{"compound": "Br-substituted SrO-terminated tetragonal SrTiO3(001), initially bare, with 2.5 O per nm² each swapped for 2 Br", "system": "reaction O(surface) + Br2(g) → 2 Br(surface) + 1/2 O2(g), periodic surface cell, 1.21 nm² in area", "method": "RPBE//r²SCAN+rVV10", "remark": "not checked against measurements; a rebuilt layer, which a real surface needn't reach", "average ΔE of reaction over the coverage range from zero to the present coverage [eV]": -1.46}
{"compound": "O-modified H:Si0.5Ge0.5(100)-(2×1) (19.6 O adsorbed per nm², initially one H per dimer atom)", "system": "reaction H2O(g) → O(surface) + H2(g), periodic surface cell, 1.23 nm² in area", "method": "HSE06//r²SCAN+rVV10", "remark": "r2SCAN+rVV10 missed its lab check on metals; a rebuilt layer, which a real surface needn't reach; one random arrangement of the alloy", "average ΔE of reaction over the coverage range from zero to the present coverage [eV]": -1.07}
{"compound": "rearranged fluorinated (0001) surface of hexagonal La2O3, with F, after O → 2 F exchange at 3.3 O per nm²", "system": "reaction O(surface) + F2(g) → 2 F(surface) + 1/2 O2(g), periodic surface cell, 1.20 nm² in area", "method": "rev-vdW-DF2//r²SCAN+rVV10", "remark": "not checked against measurements; a rebuilt layer, which a real surface needn't reach; the slab may be too thin", "average ΔE of reaction over the coverage range from zero to the present coverage [eV]": -5.12}
{"compound": "cubic-phase TaN (100) surface, bare before adsorption, with 10.4 × 10¹⁴ O atoms/cm² adsorbed", "system": "reaction 1/2 O2(g) → O(surface), periodic surface cell, 0.77 nm² in area", "method": "rev-vdW-DF2//r²SCAN+rVV10", "remark": "not checked against measurements; a lower structure may exist; a rebuilt layer, which a real surface needn't reach; r2SCAN+rVV10's magnetism here may be an artefact; the slab may be too thin; the starting surface has a lower form", "average ΔE of reaction over the coverage range from zero to the present coverage [eV]": -4.21, "mean differential reaction energy over the coverage step from 7.8 per nm² to this coverage [eV]": -4.47}